Calculated properties

formula; space group; case; method; remark; result
(O2)_i in amorphous In–Ga–Zn–O (In:Ga:Zn = 4:1:1); -; at the edge of a void, settling at charge 0 as a triplet O2 molecule attached by a 2.33 Å O–Zn bond, the remaining O having zero metal coordination; r²SCAN; "a learned potential made the glass; not checked against measurements, and a related check on crystals missed; one site in one model"; "(0/-2) CTL below the CBM 0.19 eV; (0/-1) CTL below the CBM 0.13 eV; (-1/-2) CTL below the CBM 0.26 eV"
scandium-doped AlN, hexagonal BN-like polymorph with planarity enforced, 41.7% cation-site doping; -; epitaxially strained to the (0001) plane of the wurtzite phase at +2% biaxial strain, single Al28Sc20N48 SQS; HSE06 on r2SCAN+rVV10 geometries; not checked against measurements; energy relative to the wz film 67.0 meV per formula unit
Ta2N (ditantalum nitride); P-31m, no. 162; O_i defect, most stable configuration, O chemical potential from H2O (reactant) and H2 (product); PBEsol on rescaled r2SCAN geometries; not checked against measurements; "solution energy without ZPE correction 0.84 eV; ZPE-corrected solution energy (ZPE from r2SCAN) 0.61 eV"
interstitial Cu in amorphous SiO2; -; charge state q = +1, electron chemical potential at midgap, average over the cells' most stable sites; r2SCAN+rVV10 on r2SCAN geometries; "not checked against measurements; a learned potential made the glass"; "E_sol vs. bulk Cu 1.97 eV; solution energy relative to a free copper atom -2.16 eV"
amorphous In-Ga-Zn-O (In:Ga:Zn = 3:1:1); -; "Zn atom (neighbours O at 1.88, 1.96 and 1.97 Å; H at 1.68 Å; nearest metal Zn at 2.88 Å; 1.68 Å from the defect) at an O vacancy holding two H (charge 0; as two H on metals; the missing O was bonded to 3 In; nearest metals In at 2.0 Å, In at 2.2 Å, In at 2.5 Å, Zn at 2.6 Å and In at 3.6 Å)"; LAK on r2SCAN geometries; "such values missed their lab check; a learned potential made the glass"; "⁶⁷Zn C_Q 15.7 MHz; electric-field-gradient (EFG) asymmetry η 0.61"
zinc-blende boron arsenide; -; Fe_B defect, net charge +1 e; r²SCAN; -; Fe off-centering distance d_off 0.00 Å
amorphous In-Ga-Zn-O (In:Ga:Zn = 1:1:4); -; "O atom (neighbours Zn at 1.90 Å (which has 4 O), Zn at 2.05 Å (5 O), In at 2.11 Å (5 O); 2.38 Å from the defect) at interstitial H (charge 0; as H on metal; nearest metals Zn at 1.8 Å, Zn at 1.8 Å, Ga at 3.1 Å, In at 3.1 Å and Zn at 3.2 Å)"; HSE06 on r2SCAN geometries; "a learned potential made the glass; the structure isn't a minimum in HSE06; this form is never the stable one in HSE06"; "Ns↑ − Ns↓ in the atom's PAW sphere 0.006 electrons; on-site p spin magnetisation within the PAW radius 0.174 electrons"
gas-phase ion-pair dissociation e⁻ + AsO(OH)2 → As(OH)2⁺ + O⁻ + e⁻; -; -; B2GP-PLYP-D3(BJ)//ωB97X-D3(BJ); not checked against measurements; thermodynamic energy threshold E_thr at 0 K 9.57 eV